Relaxed structures from a DFT study of a Si vacancy near the interface of Si2N2O on Si(001)

They can include metastable forms and reference structures, such as a clean host or a free molecule. Learned potentials proposed many of the starting structures, and made any amorphous part.

A periodic cell (H8N50O25Si160, charge -2), relaxed in HSE06:
243
Lattice="11.5491 0 0 0 11.5491 0 -0.0578 0.2343 28.0609" pbc="T T T"
O 7.325 7.462 0.098
N 11.33 0.193 0.174
N 3.509 3.283 0.38
Si 6.542 11.467 0.696
Si 9.515 3.863 0.762
Si 1.387 0.286 0.91
Si 5.87 7.596 0.886
Si 1.366 7.703 0.945
Si 9.708 0.053 1.002
Si 5.102 3.649 0.969
Si 10.477 7.725 1.08
Si 2.085 3.964 1.171
Si 5.956 9.612 2.118
Si 1.896 9.755 2.067
Si 5.82 1.766 2.157
Si 5.582 5.663 2.226
Si 9.638 5.773 2.178
Si 9.54 2.009 2.288
Si 9.76 9.629 2.288
Si 1.684 2.026 2.444
Si 1.94 5.914 2.407
Si 3.896 9.708 3.42
Si 3.812 1.853 3.54
Si 7.628 5.723 3.516
Si 7.635 1.933 3.636
Si 7.779 9.564 3.6
Si 11.515 5.678 3.674
Si 0.099 9.692 3.656
Si 11.377 1.982 3.785
Si 3.834 5.847 3.757
Si 7.675 7.638 4.94
Si -0.005 7.694 4.947
Si 3.832 11.534 4.948
Si 3.841 3.793 4.959
Si 7.625 3.844 4.996
Si 3.868 7.832 4.952
Si 7.685 11.525 4.952
Si 11.537 11.571 5.061
Si -0.007 3.844 5.151
Si 1.925 7.704 6.309
Si 5.77 7.719 6.338
Si 9.604 7.713 6.317
Si 5.76 11.545 6.329
Si 1.994 3.712 6.443
Si 5.699 3.752 6.414
Si 9.551 3.899 6.358
Si 1.936 11.554 6.375
Si 9.581 11.56 6.352
Si 1.962 5.736 7.649
Si 9.578 1.971 7.676
Si 5.714 5.747 7.673
Si 9.588 5.808 7.714
Si 1.948 9.609 7.69
Si 5.71 9.636 7.694
Si 9.576 9.647 7.706
Si 2.072 1.796 7.922
Si 5.606 1.81 7.869
Si 7.657 1.98 9.012
Si 11.525 1.975 8.994
Si 0.018 5.782 9.002
Si 7.642 5.812 9.046
Si -0.002 9.69 9.018
Si 7.636 9.718 9.049
Si 3.822 5.685 9.078
Si 3.825 9.846 9.097
Si 3.807 1.328 9.75
Si 3.823 7.753 10.247
Si 0.013 7.728 10.321
Si -0.017 0.101 10.377
Si 7.652 0.123 10.418
Si 0.003 3.881 10.408
Si 7.647 3.882 10.424
Si 7.636 7.769 10.355
Si 3.803 3.701 10.464
Si 2.064 0.391 11.472
Si 5.554 0.361 11.5
Si 9.612 7.746 11.624
Si 9.61 0.113 11.72
Si 1.951 7.831 11.658
Si 5.683 7.798 11.669
Si 5.716 3.936 11.813
Si 9.609 3.903 11.758
Si 1.895 3.952 11.844
Si 1.979 9.922 12.771
Si 5.618 9.862 12.793
Si 9.626 9.68 12.936
Si 9.574 5.881 13.045
Si 5.739 5.898 13.088
Si 1.917 5.952 13.096
Si 1.866 2.027 13.231
Si 5.725 2.046 13.223
Si 9.654 1.995 13.171
Si 7.597 9.65 14.085
Si 0.065 9.912 14.178
Si 3.771 9.777 14.256
Si 7.665 5.84 14.442
Si 11.494 6.047 14.375
Si 7.723 1.986 14.509
Si 3.848 5.855 14.487
Si 3.782 2.03 14.664
Si 11.517 2.076 14.677
Si 7.572 7.851 15.646
Si -0.003 8.085 15.606
Si 7.648 11.412 15.559
Si 3.769 7.878 15.662
Si 0.002 4.23 15.826
Si 7.811 3.947 15.871
Si 3.789 11.487 15.872
Si 11.444 11.526 15.907
Si 3.808 4.04 16.052
Si 9.545 8.307 16.836
Si 5.837 10.73 16.863
Si 1.853 7.909 17.05
Si 5.642 8.219 17.016
Si 9.365 11.161 17.126
Si 5.896 3.698 17.205
Si 1.829 11.133 17.238
Si 9.728 4.481 17.276
Si 1.805 4.671 17.297
O 9.285 1.037 17.991
N 1.697 6.338 18.003
N 1.903 9.477 17.978
N 9.106 9.642 18.03
N 6.084 2.22 18.254
H 10.027 3.438 18.281
Si 9.775 6.647 18.387
O 5.326 7.283 18.385
O 1.51 3.53 18.474
N 1.938 0.679 18.604
N 6.306 4.713 18.616
Si 6.154 0.518 18.704
N 8.27 7.207 19.039
Si 1.734 2.232 19.403
Si 5.498 6.004 19.391
Si 8.308 8.893 19.441
Si 8.844 1.478 19.471
Si 6.636 3.285 19.494
Si 1.118 6.581 19.647
N 11.026 7.082 19.593
N 4.861 11.238 19.598
Si 3.317 0.363 19.702
Si 1.666 9.476 19.678
N 7.494 0.498 19.865
H 7.923 6.71 19.851
O 6.824 9.414 19.927
N 3.371 2.071 19.965
N 8.235 3.031 19.965
N 4.106 5.161 19.982
O 0.097 9.676 20.059
N 2.114 7.926 20.329
O 10.113 1.19 20.439
Si 4.115 3.442 20.645
N 2.538 10.643 20.611
Si 10.848 8.409 20.699
Si 5.516 10.036 20.736
O 5.705 3.149 20.835
N 1.333 5.341 20.767
O 6.263 6.501 20.802
N 0.8 2.515 20.921
N 9.232 8.814 20.916
Si 2.991 5.499 21.221
N 4.733 8.613 21.432
Si 7.496 0.348 21.579
Si 10.844 2.081 21.582
Si 8.427 3.265 21.676
O 10.036 3.502 21.788
Si 1.336 3.924 21.772
Si 3.08 8.146 21.794
N 3.052 3.906 21.86
N 6.028 11.152 21.985
H 7.686 4.434 22.13
Si 5.908 7.459 22.091
O 11.495 8.149 22.173
Si 2.425 10.783 22.286
N 8.708 10.984 22.334
N 8.039 1.773 22.486
N 3.071 6.597 22.502
Si 8.687 9.299 22.461
N 7.181 8.464 22.734
O 1.084 11.444 22.839
O 3.616 11.711 22.766
N 2.573 9.256 22.984
Si 5.142 0.327 23.23
N 10.751 1.426 23.202
Si 9.137 0.719 23.404
N 5.159 2.037 23.393
H 6.031 2.545 23.413
N 0.8 4.267 23.428
N 5.386 6.387 23.46
H 6.83 8.755 23.645
Si 11.083 8.052 23.738
Si 0.808 1.098 23.889
O 7.941 6.033 23.875
N 9.732 9.125 23.899
N 2.188 2.144 23.962
Si 3.775 5.978 23.979
N 10.515 6.483 23.967
Si 3.858 2.603 24.311
N 3.491 4.32 24.438
Si 11.306 5.083 24.429
Si 6.521 5.973 24.622
Si 2.172 9.334 24.643
Si 1.882 3.701 24.686
Si 9.195 5.919 24.846
N 0.867 8.181 24.836
N 5.429 11.357 24.824
H 1.72 10.661 24.94
N 8.533 11.569 24.907
N 9.87 4.338 25.038
H 5.227 10.415 25.129
O 6.544 4.494 25.283
Si 9.214 10.034 25.273
O 0.556 0.711 25.446
N 3.203 6.792 25.397
O 6.434 7.148 25.751
O 3.416 9.291 25.758
N 0.704 5.48 25.858
Si 1.508 6.956 25.872
N 4.123 2.06 25.971
Si 5.428 0.975 26.079
N 6.874 1.953 26.149
O 8.104 9.18 26.113
N 9.799 1.727 26.339
N 1.645 3.218 26.347
O 8.89 6.664 26.254
O 10.423 10.479 26.269
Si 8.264 0.971 26.388
Si 9.765 3.421 26.472
Si 10.98 0.465 26.553
Si 6.886 3.613 26.634
Si 7.693 7.706 26.613
Si 3.526 7.933 26.665
Si 2.942 2.401 27.163
Si 0.812 4.387 27.279
N 8.382 3.862 27.396
N 1.968 7.629 27.399
O 5.459 11.662 27.467
O 5.792 4.184 27.63
N 10.796 3.972 27.71
O 4.691 7.985 27.744
H 10.008 8.065 27.726
O 2.397 0.98 27.794
N 8.146 0.27 28.014

A periodic cell (H8N50O25Si160, charge -2), relaxed in HSE06:
243
Lattice="11.5491 0 0 0 11.5491 0 -0.0578 0.2343 28.0609" pbc="T T T"
O 7.354 7.479 0.095
N 11.365 0.221 0.174
N 3.537 3.318 0.381
Si 6.577 11.5 0.702
Si 9.555 3.899 0.78
Si 1.418 0.32 0.918
Si 5.899 7.629 0.878
Si 9.75 0.101 1.017
Si 5.131 3.683 0.971
Si 1.395 7.745 0.951
Si 10.526 7.788 1.117
Si 2.113 3.996 1.176
Si 6.001 9.645 2.11
Si 1.93 9.796 2.074
Si 5.854 1.802 2.156
Si 5.619 5.706 2.217
Si 9.707 5.822 2.194
Si 9.607 2.051 2.317
Si 9.836 9.704 2.336
Si 1.96 5.956 2.402
Si 1.718 2.061 2.454
Si 3.936 9.757 3.391
Si 3.85 1.899 3.542
Si 7.686 5.801 3.481
Si 7.68 1.986 3.622
Si 7.829 9.621 3.59
Si 0.026 5.696 3.733
Si 3.86 5.91 3.725
Si 0.178 9.801 3.727
Si 11.445 2.032 3.842
Si 3.866 3.875 4.92
Si 7.75 3.932 4.928
Si 7.703 7.703 4.929
Si 0.011 7.758 4.94
Si 3.878 7.895 4.922
Si 3.85 11.56 4.931
Si 7.773 11.576 4.935
Si 0.146 0.136 5.206
Si 0.122 3.854 5.261
Si 5.808 0.064 6.235
Si 5.802 3.919 6.239
Si 9.62 7.747 6.314
Si 1.934 7.784 6.283
Si 5.777 7.8 6.307
Si 9.646 0.075 6.374
Si 9.615 3.899 6.378
Si 2.145 0.235 6.576
Si 2.163 3.711 6.585
Si 5.576 1.998 7.577
Si 1.947 5.823 7.606
Si 5.719 5.829 7.629
Si 1.905 9.702 7.645
Si 9.592 5.832 7.696
Si 5.748 9.733 7.654
Si 9.582 9.682 7.69
Si 9.575 1.993 7.752
Si 3.214 2.006 8.304
Si 0.128 2.005 8.868
Si 7.532 2.005 8.959
Si 0.011 5.781 8.989
Si 3.801 5.823 9.018
Si 7.631 5.827 9.013
Si -0.019 9.712 9.024
Si 3.806 9.712 9.016
Si 7.641 9.726 9.039
Si 3.646 0.271 10.103
Si 3.638 3.764 10.174
Si 11.447 0.163 10.309
Si -0.018 7.725 10.301
Si 3.808 7.758 10.322
Si 7.617 7.766 10.34
Si 7.578 0.139 10.374
Si 11.464 3.834 10.35
Si 7.577 3.883 10.381
Si 1.845 0.179 11.639
Si 5.558 0.187 11.608
Si 5.569 3.844 11.642
Si 9.585 7.733 11.617
Si 9.545 0.112 11.684
Si 1.831 3.901 11.735
Si 9.543 3.895 11.721
Si 5.687 7.736 11.691
Si 1.889 7.765 11.675
Si 5.607 9.738 12.896
Si 9.566 9.67 12.916
Si 1.863 9.771 12.902
Si 5.656 5.778 13.024
Si 9.514 5.855 13.026
Si 9.596 1.985 13.138
Si 1.872 5.859 13.069
Si 1.836 2.003 13.195
Si 5.635 2.016 13.164
Si 7.586 9.585 14.14
Si 11.505 9.837 14.238
Si 3.72 9.711 14.3
Si 7.59 5.778 14.399
Si 11.444 5.991 14.351
Si 7.655 1.95 14.46
Si 3.797 5.801 14.469
Si 11.47 2.04 14.642
Si 3.73 1.988 14.654
Si 11.481 8.005 15.63
Si 7.607 11.388 15.56
Si 3.729 7.81 15.681
Si 7.523 7.768 15.66
Si 7.758 3.904 15.844
Si 11.513 4.189 15.813
Si 3.753 11.451 15.879
Si 11.403 11.496 15.911
Si 3.769 3.999 16.048
Si 9.492 8.233 16.857
Si 5.803 10.698 16.871
Si 5.603 8.181 17.026
Si 1.809 7.869 17.055
Si 9.326 11.127 17.127
Si 5.863 3.667 17.203
Si 1.794 11.106 17.242
Si 9.685 4.439 17.258
Si 1.764 4.638 17.295
O 9.263 1 17.996
N 1.661 6.3 18.009
N 1.876 9.445 17.972
N 9.06 9.597 18.018
H 9.978 3.374 18.24
N 6.069 2.192 18.251
Si 9.742 6.599 18.42
O 5.3 7.261 18.403
O 1.47 3.501 18.472
N 1.917 0.656 18.603
N 6.281 4.687 18.608
Si 6.138 0.494 18.71
N 8.246 7.167 19.081
Si 1.712 2.209 19.406
Si 5.481 5.978 19.399
Si 8.83 1.458 19.473
Si 6.621 3.261 19.488
Si 8.286 8.862 19.454
N 11.004 7.048 19.612
N 4.846 11.222 19.608
Si 3.3 0.343 19.7
Si 1.1 6.551 19.66
Si 1.65 9.45 19.676
N 7.48 0.48 19.871
H 7.904 6.687 19.905
O 6.807 9.396 19.932
N 3.352 2.053 19.957
N 8.221 3.014 19.959
N 4.09 5.136 19.984
O 0.079 9.65 20.043
N 2.101 7.903 20.33
O 10.105 1.179 20.436
Si 4.1 3.419 20.645
N 2.52 10.622 20.606
Si 10.834 8.391 20.704
Si 5.506 10.023 20.747
O 5.69 3.124 20.829
N 1.325 5.32 20.782
O 6.242 6.477 20.812
N 0.793 2.497 20.929
N 9.221 8.806 20.921
Si 2.985 5.478 21.232
N 4.724 8.6 21.436
Si 7.489 0.337 21.587
Si 10.833 2.071 21.583
Si 8.418 3.257 21.67
O 10.026 3.494 21.779
Si 1.331 3.903 21.786
Si 3.072 8.131 21.795
N 3.046 3.884 21.866
N 6.023 11.139 21.992
H 7.676 4.427 22.119
Si 5.901 7.449 22.096
O 11.493 8.155 22.176
Si 2.418 10.772 22.281
N 8.704 10.979 22.344
N 8.034 1.767 22.484
N 3.074 6.583 22.506
Si 8.685 9.294 22.47
N 7.175 8.46 22.735
O 1.083 11.444 22.835
O 3.615 11.699 22.754
N 2.566 9.246 22.979
Si 5.136 0.323 23.233
N 10.75 1.423 23.203
Si 9.136 0.72 23.409
N 5.159 2.035 23.384
H 6.037 2.533 23.409
N 0.801 4.255 23.44
N 5.393 6.387 23.47
H 6.821 8.75 23.645
Si 11.091 8.059 23.744
Si 0.816 1.099 23.887
O 7.958 6.046 23.875
N 9.736 9.128 23.906
N 2.2 2.14 23.966
Si 3.782 5.978 23.989
N 10.531 6.488 23.966
Si 3.871 2.607 24.314
N 3.498 4.321 24.438
Si 11.32 5.091 24.441
Si 6.539 5.983 24.627
Si 2.182 9.34 24.642
Si 1.892 3.696 24.691
Si 9.21 5.931 24.848
N 0.875 8.192 24.843
N 5.434 11.372 24.829
H 1.741 10.672 24.93
N 8.545 11.584 24.917
N 9.882 4.351 25.051
H 5.253 10.43 25.143
O 6.576 4.506 25.289
Si 9.229 10.049 25.28
O 0.573 0.717 25.443
N 3.216 6.801 25.402
O 3.436 9.301 25.744
O 6.457 7.162 25.75
N 0.72 5.495 25.864
Si 1.522 6.972 25.881
N 4.148 2.08 25.976
Si 5.454 0.995 26.083
O 8.116 9.201 26.117
N 6.9 1.973 26.153
N 9.825 1.746 26.34
O 8.917 6.688 26.253
O 10.44 10.496 26.273
Si 8.29 0.992 26.398
N 1.665 3.23 26.354
Si 9.787 3.437 26.489
Si 11.003 0.48 26.558
Si 6.915 3.633 26.646
Si 7.715 7.723 26.611
Si 3.547 7.95 26.663
Si 2.972 2.428 27.171
Si 0.839 4.406 27.285
N 8.408 3.877 27.42
N 1.989 7.656 27.402
O 5.498 11.683 27.47
O 5.815 4.215 27.627
N 10.824 3.993 27.718
O 4.718 8.017 27.736
O 2.434 1.007 27.804
H 10.015 8.139 27.775
N 8.184 0.305 28.03

A periodic cell (H8N50O25Si160, charge -3, net moment 1 μB), relaxed in HSE06:
243
Lattice="11.5491 0 0 0 11.5491 0 -0.0578 0.2343 28.0609" pbc="T T T"
O 7.327 7.467 0.097
N 11.331 0.203 0.175
N 3.509 3.295 0.377
Si 6.541 11.476 0.702
Si 9.514 3.876 0.763
Si 1.387 0.295 0.915
Si 5.872 7.607 0.889
Si 1.366 7.718 0.943
Si 9.708 0.066 1.007
Si 5.103 3.659 0.971
Si 10.483 7.749 1.058
Si 2.086 3.975 1.174
Si 5.958 9.621 2.122
Si 1.897 9.766 2.071
Si 5.819 1.777 2.159
Si 5.581 5.677 2.225
Si 9.633 5.805 2.152
Si 9.538 2.023 2.288
Si 9.76 9.638 2.285
Si 1.682 2.037 2.446
Si 1.934 5.93 2.406
Si 3.897 9.722 3.422
Si 3.811 1.868 3.542
Si 7.637 5.749 3.498
Si 7.635 1.95 3.637
Si 7.782 9.578 3.602
Si 11.498 5.703 3.66
Si 0.096 9.706 3.658
Si 11.373 1.998 3.786
Si 3.83 5.866 3.753
Si 7.673 7.652 4.943
Si 3.83 11.547 4.95
Si 3.84 3.816 4.955
Si 7.633 3.878 4.976
Si -0.005 7.71 4.952
Si 3.867 7.848 4.956
Si 7.684 11.539 4.954
Si 11.526 3.875 5.135
Si 11.536 11.585 5.063
Si 1.927 7.727 6.32
Si 5.767 7.74 6.347
Si 9.602 7.723 6.324
Si 5.759 11.573 6.328
Si 1.97 3.739 6.416
Si 5.719 3.776 6.385
Si 9.545 3.904 6.36
Si 1.933 11.585 6.376
Si 9.579 11.573 6.358
Si 1.963 5.749 7.646
Si 9.57 1.978 7.694
Si 5.709 5.757 7.669
Si 9.585 5.813 7.716
Si 1.956 9.638 7.7
Si 5.705 9.663 7.701
Si 9.576 9.658 7.713
Si 5.575 1.859 7.832
Si 2.089 1.85 7.892
Si -0.009 1.973 8.984
Si 7.625 1.973 9.003
Si 0.019 5.782 9.002
Si 7.636 5.81 9.047
Si 0.001 9.7 9.025
Si 3.819 5.682 9.087
Si 7.633 9.726 9.056
Si 3.83 9.875 9.124
Si 3.799 1.285 9.699
Si 3.825 7.756 10.239
Si 0.016 7.728 10.321
Si 0.003 0.106 10.391
Si 7.62 0.123 10.433
Si 3.8 3.671 10.429
Si 0.004 3.873 10.406
Si 7.638 3.87 10.42
Si 7.631 7.767 10.356
Si 5.512 0.296 11.53
Si 2.097 0.354 11.49
Si 9.612 7.739 11.623
Si 9.604 0.105 11.704
Si 1.955 7.818 11.661
Si 5.68 7.782 11.677
Si 1.904 3.927 11.832
Si 5.703 3.901 11.802
Si 9.606 3.891 11.752
Si 5.644 9.83 12.832
Si 1.969 9.903 12.79
Si 9.627 9.673 12.935
Si 9.574 5.868 13.042
Si 1.919 5.928 13.088
Si 5.738 5.866 13.079
Si 1.866 2 13.227
Si 5.724 2.008 13.217
Si 9.651 1.98 13.168
Si 7.611 9.61 14.109
Si 0.061 9.887 14.187
Si 3.773 9.752 14.265
Si 7.664 5.816 14.44
Si 11.496 6.029 14.373
Si 7.719 1.969 14.506
Si 3.848 5.836 14.484
Si 3.782 2.013 14.661
Si 11.516 2.061 14.675
Si -0.005 8.062 15.612
Si 7.654 11.393 15.56
Si 7.583 7.815 15.663
Si 3.77 7.855 15.669
Si -0.002 4.215 15.828
Si 7.817 3.923 15.872
Si 3.79 11.472 15.873
Si 11.442 11.511 15.907
Si 3.807 4.023 16.052
Si 9.55 8.284 16.85
Si 5.84 10.713 16.861
Si 5.646 8.201 17.018
Si 1.853 7.894 17.051
Si 9.366 11.143 17.128
Si 5.897 3.687 17.2
Si 1.83 11.122 17.235
Si 9.728 4.472 17.281
Si 1.804 4.658 17.296
O 9.289 1.021 17.997
N 1.695 6.324 18.011
N 1.904 9.465 17.981
N 9.105 9.626 18.04
N 6.084 2.207 18.257
H 10.029 3.427 18.285
Si 9.777 6.63 18.401
O 5.326 7.274 18.397
O 1.51 3.521 18.481
N 1.939 0.669 18.606
N 6.304 4.701 18.618
Si 6.156 0.505 18.699
N 8.273 7.191 19.06
Si 1.734 2.222 19.404
Si 5.501 5.993 19.393
Si 8.31 8.88 19.447
Si 8.844 1.467 19.472
Si 6.635 3.273 19.492
N 11.027 7.074 19.61
N 4.863 11.23 19.602
Si 3.319 0.355 19.701
Si 1.119 6.571 19.651
Si 1.668 9.467 19.677
N 7.494 0.489 19.869
H 7.93 6.698 19.875
O 6.827 9.404 19.941
N 3.37 2.062 19.971
N 8.234 3.02 19.966
N 4.108 5.151 19.988
O 0.1 9.671 20.064
N 2.115 7.918 20.334
O 10.112 1.183 20.445
Si 4.116 3.433 20.647
N 2.54 10.634 20.613
Si 10.851 8.404 20.705
Si 5.517 10.031 20.739
O 5.705 3.138 20.838
N 1.335 5.334 20.774
O 6.261 6.491 20.81
N 0.801 2.507 20.927
N 9.235 8.81 20.924
Si 2.994 5.491 21.225
N 4.734 8.609 21.437
Si 7.494 0.343 21.581
Si 10.843 2.077 21.584
Si 8.426 3.259 21.674
O 10.034 3.497 21.79
Si 1.338 3.917 21.775
Si 3.081 8.141 21.795
N 3.054 3.898 21.864
N 6.027 11.148 21.99
H 7.686 4.429 22.126
Si 5.909 7.455 22.093
O 11.5 8.153 22.181
Si 2.425 10.778 22.285
N 8.707 10.981 22.339
N 8.037 1.769 22.489
N 3.072 6.592 22.505
Si 8.688 9.296 22.465
N 7.183 8.458 22.74
O 1.085 11.442 22.841
O 3.615 11.706 22.77
N 2.572 9.252 22.985
Si 5.141 0.324 23.233
N 10.751 1.423 23.205
Si 9.135 0.717 23.407
N 5.157 2.035 23.393
H 6.029 2.542 23.412
N 0.801 4.264 23.431
N 5.387 6.385 23.463
Si 11.085 8.054 23.743
H 6.835 8.741 23.655
Si 0.808 1.095 23.891
O 7.944 6.029 23.874
N 9.733 9.125 23.904
N 2.188 2.141 23.964
Si 3.776 5.976 23.982
N 10.517 6.485 23.967
Si 3.859 2.602 24.313
N 3.491 4.318 24.441
Si 11.31 5.085 24.432
Si 6.524 5.972 24.623
Si 2.174 9.334 24.643
Si 1.882 3.698 24.688
Si 9.197 5.919 24.845
N 0.868 8.182 24.84
N 5.427 11.359 24.828
H 1.723 10.66 24.94
N 8.531 11.571 24.909
N 9.873 4.34 25.038
H 5.223 10.418 25.134
O 6.544 4.493 25.281
Si 9.214 10.037 25.276
O 0.557 0.71 25.447
N 3.207 6.793 25.397
O 6.439 7.149 25.75
O 3.423 9.293 25.751
N 0.705 5.485 25.86
Si 1.513 6.959 25.876
N 4.123 2.063 25.974
Si 5.429 0.978 26.083
N 6.874 1.956 26.146
O 8.102 9.182 26.111
N 9.799 1.73 26.334
N 1.643 3.22 26.348
O 8.892 6.666 26.252
O 10.424 10.483 26.27
Si 8.263 0.974 26.391
Si 9.766 3.423 26.473
Si 10.981 0.469 26.556
Si 6.885 3.615 26.635
Si 7.695 7.708 26.614
Si 3.531 7.937 26.664
Si 2.943 2.408 27.168
Si 0.813 4.391 27.283
N 8.382 3.866 27.392
N 1.975 7.637 27.397
O 5.461 11.666 27.469
O 5.791 4.189 27.627
N 10.796 3.975 27.709
O 4.701 7.997 27.736
H 10.016 8.099 27.702
O 2.399 0.987 27.795
N 8.146 0.277 28.014

A periodic cell (H8N50O25Si160, net moment 2 μB), relaxed in HSE06:
243
Lattice="11.5491 0 0 0 11.5491 0 -0.0578 0.2343 28.0609" pbc="T T T"
O 7.336 7.463 0.1
N 11.337 0.197 0.173
N 3.515 3.289 0.383
Si 9.521 3.874 0.749
Si 6.553 11.472 0.685
Si 1.391 0.298 0.898
Si 5.879 7.602 0.873
Si 1.377 7.72 0.931
Si 9.717 0.065 0.992
Si 5.107 3.658 0.959
Si 10.492 7.747 1.068
Si 2.091 3.98 1.157
Si 5.831 1.774 2.143
Si 5.972 9.618 2.106
Si 1.907 9.77 2.054
Si 5.597 5.674 2.215
Si 9.658 5.794 2.158
Si 9.553 2.02 2.277
Si 9.776 9.646 2.282
Si 1.692 2.042 2.429
Si 1.95 5.934 2.39
Si 3.91 9.719 3.395
Si 3.823 1.869 3.515
Si 7.653 5.75 3.487
Si 7.648 1.948 3.618
Si 7.795 9.578 3.586
Si 0.119 9.707 3.646
Si 11.531 5.695 3.66
Si 3.843 5.871 3.733
Si 11.389 1.994 3.773
Si 3.857 3.816 4.921
Si 0.001 7.711 4.934
Si 7.699 7.656 4.923
Si 3.876 7.854 4.933
Si 3.851 11.548 4.916
Si 7.718 11.541 4.934
Si 7.68 3.874 4.952
Si 0.01 3.859 5.132
Si 0.004 11.587 5.051
Si 5.746 3.851 6.324
Si 1.936 7.711 6.288
Si 5.783 7.742 6.306
Si 9.618 7.719 6.311
Si 5.779 11.571 6.286
Si 9.605 11.566 6.349
Si 2.019 3.748 6.411
Si 9.582 3.908 6.351
Si 1.968 11.567 6.351
Si 1.955 5.755 7.638
Si 5.775 1.918 7.72
Si 9.65 1.975 7.667
Si 5.742 5.79 7.659
Si 9.6 5.814 7.704
Si 1.893 9.63 7.666
Si 5.783 9.669 7.658
Si 9.586 9.651 7.697
Si 2.096 1.821 7.875
Si 0.033 1.971 9.023
Si 7.732 2.006 9.008
Si 3.831 5.713 9.032
Si 0.02 5.774 8.999
Si 7.66 5.823 9.039
Si 3.841 9.565 8.954
Si -0.018 9.671 9.039
Si 7.662 9.717 9.058
Si 4.055 1.701 9.398
Si -0.003 7.704 10.33
Si 3.817 7.675 10.326
Si 7.612 0.137 10.388
Si 0.008 3.88 10.416
Si 7.671 3.899 10.423
Si 7.636 7.765 10.359
Si 11.497 11.63 10.379
Si 3.84 3.814 10.471
Si 5.491 0.349 11.465
Si 9.601 7.733 11.638
Si 9.563 0.114 11.732
Si 1.86 0.226 11.735
Si 1.912 7.763 11.69
Si 5.7 7.78 11.694
Si 1.897 3.903 11.84
Si 9.616 3.899 11.771
Si 5.747 3.955 11.817
Si 5.561 9.847 12.794
Si 9.588 9.67 12.937
Si 1.899 9.773 12.912
Si 1.913 5.888 13.121
Si 5.74 5.891 13.123
Si 9.566 5.871 13.06
Si 5.662 2.044 13.196
Si 9.629 1.99 13.18
Si 1.843 2.017 13.288
Si 7.56 9.652 14.087
Si 3.751 9.746 14.302
Si -0.022 9.859 14.252
Si 11.481 6.013 14.391
Si 7.682 1.959 14.491
Si 3.842 5.832 14.51
Si 7.662 5.828 14.463
Si 3.762 2.011 14.696
Si 11.474 2.062 14.71
Si 7.622 11.399 15.57
Si 3.756 7.848 15.694
Si 7.543 7.844 15.653
Si 11.507 8.031 15.653
Si 7.775 3.923 15.873
Si -0.026 4.212 15.852
Si 3.773 11.466 15.898
Si 11.419 11.508 15.937
Si 3.792 4.025 16.075
Si 9.506 8.278 16.862
Si 5.82 10.714 16.887
Si 5.624 8.205 17.041
Si 1.833 7.891 17.073
Si 9.34 11.145 17.146
Si 5.876 3.68 17.227
Si 9.694 4.456 17.29
Si 1.782 4.657 17.318
Si 1.81 11.117 17.261
O 9.259 1.024 17.993
N 1.68 6.321 18.013
N 1.889 9.46 17.983
N 9.081 9.623 18.033
N 6.074 2.207 18.261
H 10.003 3.398 18.273
Si 9.744 6.622 18.418
O 5.314 7.268 18.397
O 1.491 3.511 18.478
N 1.924 0.666 18.61
N 6.295 4.7 18.62
Si 6.142 0.509 18.726
N 8.243 7.19 19.059
Si 1.72 2.218 19.418
Si 5.485 5.988 19.406
Si 8.833 1.468 19.482
Si 6.629 3.274 19.505
Si 8.289 8.878 19.46
N 11.006 7.064 19.6
N 4.848 11.225 19.604
Si 3.306 0.351 19.713
Si 1.101 6.566 19.666
Si 1.65 9.462 19.689
N 7.484 0.488 19.874
H 7.892 6.703 19.878
O 6.806 9.406 19.923
N 3.361 2.06 19.964
N 8.229 3.024 19.969
N 4.092 5.145 19.983
O 0.077 9.66 20.046
N 2.098 7.913 20.334
O 10.11 1.179 20.435
N 2.523 10.63 20.613
Si 4.104 3.427 20.652
Si 10.833 8.399 20.706
Si 5.505 10.023 20.748
O 5.694 3.136 20.84
N 1.322 5.326 20.775
O 6.252 6.486 20.812
N 0.794 2.501 20.928
N 9.218 8.803 20.924
Si 2.982 5.484 21.228
N 4.722 8.599 21.433
Si 7.488 0.338 21.59
Si 10.835 2.07 21.586
Si 8.423 3.26 21.683
O 10.032 3.494 21.787
Si 1.327 3.91 21.782
Si 3.071 8.134 21.801
N 3.043 3.892 21.865
N 6.021 11.14 21.989
H 7.68 4.428 22.134
Si 5.898 7.451 22.1
O 11.49 8.15 22.175
Si 2.417 10.773 22.29
N 8.703 10.976 22.339
N 8.036 1.765 22.487
N 3.063 6.585 22.506
Si 8.678 9.291 22.472
N 7.167 8.465 22.737
O 1.076 11.433 22.842
O 3.611 11.706 22.756
N 2.568 9.247 22.986
Si 5.134 0.319 23.233
N 10.748 1.419 23.206
Si 9.135 0.712 23.407
N 5.16 2.029 23.392
H 6.034 2.534 23.408
N 0.796 4.257 23.436
N 5.381 6.383 23.466
H 6.798 8.781 23.633
Si 11.082 8.053 23.742
Si 0.808 1.09 23.888
O 7.94 6.04 23.876
N 9.727 9.119 23.905
N 2.191 2.133 23.963
Si 3.772 5.97 23.983
N 10.517 6.482 23.966
Si 3.863 2.6 24.307
N 3.49 4.313 24.438
Si 11.306 5.083 24.433
Si 6.521 5.973 24.624
Si 2.174 9.336 24.646
Si 1.885 3.688 24.68
Si 9.195 5.922 24.844
N 0.865 8.187 24.841
N 5.422 11.353 24.827
H 1.736 10.666 24.945
N 8.533 11.567 24.911
N 9.868 4.339 25.04
H 5.221 10.412 25.136
O 6.551 4.491 25.281
Si 9.213 10.03 25.277
O 0.56 0.71 25.447
N 3.201 6.784 25.401
O 6.431 7.142 25.76
O 3.427 9.287 25.752
N 0.693 5.491 25.867
Si 1.506 6.961 25.871
N 4.13 2.065 25.972
Si 5.43 0.975 26.076
O 8.101 9.183 26.121
N 6.877 1.953 26.155
N 9.802 1.727 26.344
N 1.648 3.222 26.347
O 8.895 6.667 26.255
O 10.421 10.478 26.278
Si 8.267 0.971 26.383
Si 10.982 0.463 26.547
Si 9.769 3.42 26.47
Si 6.89 3.615 26.63
Si 7.694 7.705 26.608
Si 3.533 7.93 26.657
Si 2.948 2.408 27.156
Si 0.812 4.394 27.27
N 8.386 3.862 27.4
N 1.973 7.638 27.398
O 5.463 11.665 27.471
O 5.801 4.196 27.629
N 10.802 3.968 27.712
O 4.691 7.987 27.749
H 10.016 8.082 27.717
O 2.409 0.988 27.795
N 8.153 0.273 28.018
